Simulation summary

the elementary step IrH(PF3)4* → IrH(PF3)3* + PF3* over Ir(111) in the presence of 5.6 preadsorbed NH species per nm² (A = 1.61 nm²) was studied in harmonic transition-state theory on r²SCAN+rVV10//rev-vdW-DF2 (remark: the same calculation in rev-vdW-DF2 missed its lab check on clean surfaces' barriers; the layer has a lower arrangement that the search missed; the barrier may be too high, as the path starts above the reactants' lowest state; the layer rearranges into a higher form than its reference, and a lower one may exist; the search may have missed a lower arrangement of the layer; a lower path, on which other bonds change too, may exist; only an estimate, as no saddle converged; may be too fast, as any rise to the separated fragments isn't counted), where its log10 of the rate constant of the forward reaction in s⁻¹ at 200 °C equals 7.0, its log10 of the rate constant of the forward reaction in s⁻¹ at 300 °C equals 7.7, its log10 of the rate constant of the forward reaction in s⁻¹ at 400 °C equals 8.2 and its decadic logarithm of the reactive sticking coefficient at 300 °C in the absence of blocking by the layer equals -1.7.
the reaction SiHCl3* → SiHCl2* + Cl* on Si-terminated TaSi2(10-12) precovered with 7.9 Cl per nm² (1.53 nm² cell) was studied in harmonic transition-state theory on optB88-vdW//rev-vdW-DF2 (remark: the same calculation in rev-vdW-DF2 missed its lab check on clean surfaces' barriers; the surface itself rearranges; the layer rearranges into a lower form than its reference; the layer has a lower arrangement that the search missed; counts from the reactant's rearranged layer; the top may be too high, as its layer is in a higher form than the reactant's; may include a further rebuilding of the surface; may be too fast, as any rise to the separated fragments isn't counted), where its log10 of the rate constant of the forward reaction in s⁻¹ at 200 °C equals -7.3, its log10 of the rate constant of the forward reaction in s⁻¹ at 300 °C equals -4.0 and its log10 of the rate constant of the forward reaction in s⁻¹ at 400 °C equals -1.7.
Al(CH3CH(CH2)CH3)2* + NiCl2* → Al(CH3CH(CH2)CH3)2Cl* + NiCl* on the Al-terminated Ni2Al3(10-11) surface was studied in harmonic transition-state theory on optB88-vdW//rev-vdW-DF2 (remark: the same calculation in rev-vdW-DF2 missed its lab check on barriers; a lower path, on which other bonds change too, may exist), where its 200 °C forward rate constant per site at unit coverages, log10(k/s⁻¹) equals 3.7, its 300 °C forward rate constant per site at unit coverages, log10(k/s⁻¹) equals 5.3, its 400 °C forward rate constant per site at unit coverages, log10(k/s⁻¹) equals 6.5 and its log10 of the site-normalized backward rate constant in s⁻¹ at unit coverages, 300 °C equals 4.0.
the reaction RuF* → Ru* + F* on Al/Ru-terminated RuAl(110) was studied in harmonic transition-state theory on RPBE//rev-vdW-DF2 (remark: the saddle has no imaginary mode on a rigid slab), where its log10 of the rate constant of the forward reaction in s⁻¹ at 200 °C equals 6.6, its log10 of the rate constant of the forward reaction in s⁻¹ at 300 °C equals 7.6, its log10 of the rate constant of the forward reaction in s⁻¹ at 400 °C equals 8.3 and its log10 of the site-normalized backward rate constant in s⁻¹ at unit coverages, 300 °C equals 11.9.
the reaction BH3* → BH2* + H* on Mo(321) precovered with 7.2 Br per nm² (1.11 nm² cell) was studied in harmonic transition-state theory on rev-vdW-DF2 (remark: this method missed its lab check on clean surfaces' barriers), where its log10 of the rate constant of the forward reaction in s⁻¹ at 200 °C equals 13.0, its log10 of the rate constant of the forward reaction in s⁻¹ at 300 °C equals 13.1, its log10 of the rate constant of the forward reaction in s⁻¹ at 400 °C equals 13.1 and its log10 of the site-normalized backward rate constant in s⁻¹ at unit coverages, 300 °C equals 8.1.
Within harmonic transition-state theory on optB88-vdW//rev-vdW-DF2, the O-transfer step from adsorbed CO2 to the Rh(100) surface, CO2* → CO* + O* (remark: the same calculation in rev-vdW-DF2 missed its lab check on barriers) is found to have a log10 of the rate constant of the forward reaction in s⁻¹ at 200 °C of 11.1, a log10 of the rate constant of the forward reaction in s⁻¹ at 300 °C of 11.5, a log10 of the rate constant of the forward reaction in s⁻¹ at 400 °C of 11.8, a log10 of the site-normalized backward rate constant in s⁻¹ at unit coverages, 300 °C of 3.8 and a base-10 logarithm of the reactive sticking coefficient at 300 °C of -1.4.
the decomposition of adsorbed C2H5 to adsorbed C2H4 and adsorbed H on silicon-terminated HfSi(210) (indexed with b < c < a) was studied in harmonic transition-state theory on optB88-vdW//rev-vdW-DF2 (remark: the same calculation in rev-vdW-DF2 missed its lab check on barriers), where its log10 of the rate constant of the forward reaction in s⁻¹ at 200 °C equals 9.7, its log10 of the rate constant of the forward reaction in s⁻¹ at 300 °C equals 10.3, its log10 of the rate constant of the forward reaction in s⁻¹ at 400 °C equals 10.8 and its log10 of the site-normalized backward rate constant in s⁻¹ at unit coverages, 300 °C equals 9.7.
Within harmonic transition-state theory on rev-vdW-DF2, H2(ads) + Br(ads) → HBr(ads) + H(ads) on Hf/N-terminated HfN(100) (remark: this method missed its lab check on barriers; a lower path, on which other bonds change too, may exist; freeing the products takes more than this barrier; the path's real top is probably higher; probably too high; only an estimate, as no saddle converged; a reactant or product has no intact minimum) is found to have a 200 °C forward rate constant per site at unit coverages, log10(k/s⁻¹) of -7.1, a 300 °C forward rate constant per site at unit coverages, log10(k/s⁻¹) of -3.7 and a 400 °C forward rate constant per site at unit coverages, log10(k/s⁻¹) of -1.3.
Within harmonic transition-state theory on RPBE//rev-vdW-DF2, the reaction Ni(CH2CHCH2)(Cp)* → Ni(CH2CHCH2)* + (Cp)* on Ni-terminated δ-Ni2Si(100) (axes b < a < c) precovered with 5.7 CH3 per nm² (A = 1.05 nm²) (remark: the layer rearranges into a higher form than its reference, and a lower one may exist; no saddle, and the path may rise further; may be too fast, as any rise to the separated fragments isn't counted; the reactant is unbound in this method, so this means little) is found to have a log10 of the rate constant of the forward reaction in s⁻¹ at 200 °C of 0.4, a log10 of the rate constant of the forward reaction in s⁻¹ at 300 °C of 2.5 and a log10 of the rate constant of the forward reaction in s⁻¹ at 400 °C of 4.0.
Within harmonic transition-state theory on rev-vdW-DF2, the reaction Ni(acac)2* → Ni(acac)* + acac* on Al-terminated NiAl(100) (acac: acetylacetonate) (remark: this method missed its lab check on barriers) is found to have a log10 of the rate constant of the forward reaction in s⁻¹ at 200 °C of 9.2, a log10 of the rate constant of the forward reaction in s⁻¹ at 300 °C of 9.9, a log10 of the rate constant of the forward reaction in s⁻¹ at 400 °C of 10.3, a log10 of the site-normalized backward rate constant in s⁻¹ at unit coverages, 300 °C of 2.9 and a base-10 logarithm of the reactive sticking coefficient at 300 °C of 0.0.
Within harmonic transition-state theory on RPBE//rev-vdW-DF2, the dissociation of surface-bound SiH3N(C(CH3)(NCH3))(CH3) into surface-bound SiH2N(C(CH3)(NCH3))(CH3) and H on Ni/Si-terminated NiSi(010) (axes b < a < c) (remark: it probably has a faster way to split) is found to have a log10 of the rate constant of the forward reaction in s⁻¹ at 200 °C of 7.8, a log10 of the rate constant of the forward reaction in s⁻¹ at 300 °C of 8.6, a log10 of the rate constant of the forward reaction in s⁻¹ at 400 °C of 9.2, a log10 of the site-normalized backward rate constant in s⁻¹ at unit coverages, 300 °C of 4.8 and a base-10 logarithm of the reactive sticking coefficient at 300 °C of -7.8.
Within harmonic transition-state theory on rev-vdW-DF2, the surface reaction BH3(ads) + Cl(ads) → BH2(ads) + HCl(ads) on Ru(0001) bearing 5.9 preadsorbed Cl per nm² (A = 1.02 nm²) (remark: this method missed its lab check on clean surfaces' barriers) is found to have a 200 °C forward rate constant per site at unit coverages, log10(k/s⁻¹) of -4.5, a 300 °C forward rate constant per site at unit coverages, log10(k/s⁻¹) of -1.4, a 400 °C forward rate constant per site at unit coverages, log10(k/s⁻¹) of 0.7 and a log10 of the site-normalized backward rate constant in s⁻¹ at unit coverages, 300 °C of 4.1.
the reaction CH3C* → CH2C* + H* on Al-terminated D023-ZrAl3(110) was studied in harmonic transition-state theory on optB88-vdW//rev-vdW-DF2 (remark: the same calculation in rev-vdW-DF2 missed its lab check on barriers), where its log10 of the rate constant of the forward reaction in s⁻¹ at 200 °C equals 7.1, its log10 of the rate constant of the forward reaction in s⁻¹ at 300 °C equals 8.0, its log10 of the rate constant of the forward reaction in s⁻¹ at 400 °C equals 8.6 and its log10 of the site-normalized backward rate constant in s⁻¹ at unit coverages, 300 °C equals 7.7.
the reaction Al(dmap)* → Al* + dmap* on Al-terminated θ-CuAl2(001) precovered with 2.7 dmap per nm² (1.83 nm² cell, dmap: 1-dimethylamino-2-propoxide) was studied in harmonic transition-state theory on optB88-vdW//rev-vdW-DF2 (remark: the same calculation in rev-vdW-DF2 missed its lab check on clean surfaces' barriers; the surface itself rearranges; the layer rearranges into a higher form than its reference, and a lower one may exist; the search may have missed a lower arrangement of the layer; only an estimate, as no saddle converged; may be too fast, as any rise to the separated fragments isn't counted), where its log10 of the rate constant of the forward reaction in s⁻¹ at 200 °C equals 0.7, its log10 of the rate constant of the forward reaction in s⁻¹ at 300 °C equals 2.3 and its log10 of the rate constant of the forward reaction in s⁻¹ at 400 °C equals 3.4.
the reaction SiHCl3* → SiHCl2* + Cl* on Si-terminated Mo3Si(110) precovered with 8.9 Si per nm² (1.35 nm² cell) was studied in harmonic transition-state theory on r²SCAN+rVV10//rev-vdW-DF2 (remark: the same calculation in rev-vdW-DF2 missed its lab check on clean surfaces' barriers), where its log10 of the rate constant of the forward reaction in s⁻¹ at 200 °C equals 4.0, its log10 of the rate constant of the forward reaction in s⁻¹ at 300 °C equals 5.3, its log10 of the rate constant of the forward reaction in s⁻¹ at 400 °C equals 6.3, its log10 of the site-normalized backward rate constant in s⁻¹ at unit coverages, 300 °C equals -3.6 and its base-10 logarithm of the reactive sticking coefficient at 300 °C equals -6.8.
Within harmonic transition-state theory on rev-vdW-DF2, the reaction Si2H6* → 2 SiH3* on Si-terminated tetragonal WSi2(112) precovered with 14.5 Si per nm² (1.24 nm² cell) (remark: this method missed its lab check on clean surfaces' barriers; the surface itself rearranges; the layer rearranges into a lower form than its reference; an adsorbed state may be short-lived; the search may have missed a lower arrangement of the layer) is found to have a log10 of the rate constant of the forward reaction in s⁻¹ at 200 °C of 0.6, a log10 of the rate constant of the forward reaction in s⁻¹ at 300 °C of 2.4 and a log10 of the rate constant of the forward reaction in s⁻¹ at 400 °C of 3.7.
the reaction O2* → 2 O* on Si/Ti-terminated C54-TiSi2(131) (axes a < b < c) was studied in harmonic transition-state theory on rev-vdW-DF2 (remark: this method missed its lab check on barriers; it probably has a faster way to split; no saddle, as the path falls straight to the products), where its log10 of the rate constant of the forward reaction in s⁻¹ at 200 °C equals 13.0, its log10 of the rate constant of the forward reaction in s⁻¹ at 300 °C equals 13.1, its log10 of the rate constant of the forward reaction in s⁻¹ at 400 °C equals 13.1, its log10 of the site-normalized backward rate constant in s⁻¹ at unit coverages, 300 °C equals -34.4 and its base-10 logarithm of the reactive sticking coefficient at 300 °C equals 0.0.
Within harmonic transition-state theory on rev-vdW-DF2, the reaction CN* → C* + N* on Pt(111) (remark: this method missed its lab check on barriers; the saddle has no imaginary mode on a rigid slab; a much lower path may exist) is found to have a log10 of the rate constant of the forward reaction in s⁻¹ at 200 °C of -4.2, a log10 of the rate constant of the forward reaction in s⁻¹ at 300 °C of -1.4, a log10 of the rate constant of the forward reaction in s⁻¹ at 400 °C of 0.6 and a log10 of the site-normalized backward rate constant in s⁻¹ at unit coverages, 300 °C of -1.7.
the reaction Ti(CH3)Cp2* → Ti(CH3)(Cp)* + (Cp)* on Si/Ti-terminated Ti5Si3(0001) was studied in harmonic transition-state theory on RPBE//rev-vdW-DF2 (remark: the program warned about an electronic state; an adsorbate's ring lies on the surface, and has nearly left its metal; an earlier saddle may be higher), where its log10 of the rate constant of the forward reaction in s⁻¹ at 200 °C equals 7.2, its log10 of the rate constant of the forward reaction in s⁻¹ at 300 °C equals 8.2 and its log10 of the rate constant of the forward reaction in s⁻¹ at 400 °C equals 8.9.
the reaction SiN(CH3)2* → N(CH3)2* + Si* on Mo/Si-terminated tetragonal MoSi2(110) was studied in harmonic transition-state theory on optB88-vdW//rev-vdW-DF2 (remark: the same calculation in rev-vdW-DF2 missed its lab check on barriers), where its log10 of the rate constant of the forward reaction in s⁻¹ at 200 °C equals 7.4, its log10 of the rate constant of the forward reaction in s⁻¹ at 300 °C equals 8.4, its log10 of the rate constant of the forward reaction in s⁻¹ at 400 °C equals 9.1 and its log10 of the site-normalized backward rate constant in s⁻¹ at unit coverages, 300 °C equals 6.7.
Within harmonic transition-state theory on rev-vdW-DF2, the reaction Co(iPr-dad)2* → Co(CH3CH(CH3)NCHCNCH(CH3)CH3)(iPr-dad)* + H* on Co/Si-terminated CoSi(100) precovered with 3.8 I per nm² (1.56 nm² cell, iPr-dad: 1,4-diisopropyl-1,4-diazabutadiene) (remark: this method missed its lab check on clean surfaces' barriers; the search may have missed a lower arrangement of the layer; may be too fast, as any rise to the separated fragments isn't counted) is found to have a log10 of the rate constant of the forward reaction in s⁻¹ at 200 °C of 5.5, a log10 of the rate constant of the forward reaction in s⁻¹ at 300 °C of 6.9 and a log10 of the rate constant of the forward reaction in s⁻¹ at 400 °C of 7.9.
the reaction SiI2N(C(CH3)(NCH(CH3)2))(CH(CH3)2)* → iPr-amd* + SiI2* on Co/Si-terminated CoSi2(110) (iPr-amd: N,N'-diisopropylacetamidinate) was studied in harmonic transition-state theory on optB88-vdW//rev-vdW-DF2 (remark: the same calculation in rev-vdW-DF2 missed its lab check on barriers; further bonds break past the saddle), where its log10 of the rate constant of the forward reaction in s⁻¹ at 200 °C equals 4.5, its log10 of the rate constant of the forward reaction in s⁻¹ at 300 °C equals 5.9 and its log10 of the rate constant of the forward reaction in s⁻¹ at 400 °C equals 6.8.
the reaction Ti(NH2)Cp2* → TiCp2(NH)* + H* on N/Ti-terminated TiN(100) was studied in harmonic transition-state theory on rev-vdW-DF2 (remark: this method missed its lab check on barriers), where its log10 of the rate constant of the forward reaction in s⁻¹ at 200 °C equals 4.0, its log10 of the rate constant of the forward reaction in s⁻¹ at 300 °C equals 5.6, its log10 of the rate constant of the forward reaction in s⁻¹ at 400 °C equals 6.7 and its log10 of the site-normalized backward rate constant in s⁻¹ at unit coverages, 300 °C equals 7.7.
the reaction SiHCl3* → SiCl3* + H* on Si-terminated PtSi(011) (axes b < a < c) precovered with 3.8 PF3 per nm² (1.58 nm² cell) was studied in harmonic transition-state theory on r²SCAN+rVV10//rev-vdW-DF2 (remark: the same calculation in rev-vdW-DF2 missed its lab check on clean surfaces' barriers; the layer has a lower arrangement that the search missed; may be too fast, as any rise to the separated fragments isn't counted), where its log10 of the rate constant of the forward reaction in s⁻¹ at 200 °C equals 8.7, its log10 of the rate constant of the forward reaction in s⁻¹ at 300 °C equals 9.3, its log10 of the rate constant of the forward reaction in s⁻¹ at 400 °C equals 9.7 and its decadic logarithm of the reactive sticking coefficient at 300 °C in the absence of blocking by the layer equals -3.1.
Within harmonic transition-state theory on rev-vdW-DF2, the decomposition of HCO* to CH* + O* over Al/Co-terminated CoAl(110) in the presence of coadsorbed Al(CH3) (3.3 nm⁻²) (A = 0.91 nm²) (remark: this method missed its lab check on clean surfaces' barriers; the program warned about an electronic state) is found to have a log10 of the rate constant of the forward reaction in s⁻¹ at 200 °C of 7.7, a log10 of the rate constant of the forward reaction in s⁻¹ at 300 °C of 8.6, a log10 of the rate constant of the forward reaction in s⁻¹ at 400 °C of 9.3 and a log10 of the site-normalized backward rate constant in s⁻¹ at unit coverages, 300 °C of 1.8.
the reaction of adsorbed Mo(NH)F4 with adsorbed H to produce adsorbed Mo(NH)F3 and HF on the Mo/N-terminated (001) surface of β-Mo2N was studied in harmonic transition-state theory on RPBE//rev-vdW-DF2 (remark: only an estimate, as no saddle converged), where its 200 °C forward rate constant per site at unit coverages, log10(k/s⁻¹) equals -7.0, its 300 °C forward rate constant per site at unit coverages, log10(k/s⁻¹) equals -3.3 and its 400 °C forward rate constant per site at unit coverages, log10(k/s⁻¹) equals -0.7.